Calculated properties

r²SCAN predicts that Sr2MgZn3Sn4 (P-4m2) has an average imaginary part of the interband relative permittivity (800–2500 nm) of 13. HSE gives Sr2CrMoO6 (P21/c) a theoretical bandgap energy of 0.85 eV.